r2SCAN+rVV10 run on RbLi2Sc3O6 (P63/mmc) finished: compression modulus = 116 GPa